Crystal, Space group, Case, Functional, Remark, Result
MoC, P-6m2, "Mn migration by the vacancy mechanism, on C's site, paired with a vacancy of C", PBEsol on r2SCAN geometries, the same calculation in r2SCAN missed its lab check, Q at fixed vacancy concentration 2.14 eV
interstitial O atom near the interface of a SiO2 layer on Si(110), -, "1.7 Å deep in the Si from interface 1, bonds to 2 Si at charge 0 vs. 2 Si at charge -2", HSE06 hybrid DFT, one site in one model; a metastable level; its rebonding leaves an atom further out short of a bond; its depth differs with its charge; this method missed its lab check, "energy level above the valence band of silicon for a vertical change of charge state from -1 to -2 1.21 eV; relaxation energy after the vertical transition from charge -1 to -2 0.26 eV; 1D configuration coordinate offset ΔQ, charge states -1/-2 2.8 amu^½ Å"
clean Pd(111), -, "ordered monolayer of the phosphonic acid C18H39O3P (R-PO(OH)2 → RPO3H* + ½ H2, R = octadecyl)", r2SCAN+rVV10 on rev-vdW-DF2 geometries, "not checked against measurements; r2SCAN+rVV10's magnetism here may be an artefact; a small difference, which magnifies errors; at one density or more, without spin, though the layer may be magnetic", reaction energy per additional molecule as coverage goes from 3.81 to 4.36 nm⁻² (negative if favourable) -2.3 eV; reaction energy per additional molecule as coverage goes from 4.36 to 5.09 nm⁻² (negative if favourable) -1.3 eV
cassiterite (tin dioxide), -, "aluminum-gallium pair (Al_Sn–Ga_Sn), charge -1, spin 1/2, about Cs symmetry, nucleus: Sn with 6 O at 2.05 to 2.09 Å, 4.79 Å from the atom with the most spin, mean of 2 alike", r2SCAN on HSE06 geometries, -, net unpaired spin inside the atomic Voronoi polyhedron 0.000 electrons